First-principles data

compound  system  functional  remark  result
cyclic CCH2CH2CHCHCH2CH2CH adsorbed on the Ir(211) surface  -  optB88-vdW//rev-vdW-DF2  the same calculation in rev-vdW-DF2 missed its lab check  formation energy (against CH4(g) and H2(g)) 5.41 eV
atomic Si adsorbed on Si-terminated Mo3Si(110)  -  rev-vdW-DF2  this method missed its lab check  formation energy (against SiH4(g) and H2(g)) -0.57 eV
one N atom replacing one O atom in amorphous In-Zn oxide (In:Zn atomic ratio 1:2)  at an O site with original Zn–O bonds of 1.95 and 2.03 Å and In–O bonds of 2.12 and 2.51 Å, EF at the CBM, referenced to ½N2 and ½O2  r2SCAN  a learned potential made the glass; not checked against measurements, and a related check on crystals missed; one site in one model; includes a lasting rearrangement of the glass  formation energy (charge +1) 4.92 eV
Ru(acac) adsorbed on Ru(0001)  acac: acetylacetonate  optB88-vdW//rev-vdW-DF2  the same calculation in rev-vdW-DF2 missed its lab check  formation energy (against Ru(s), CH4(g), H2O(g) and H2(g)) 4.82 eV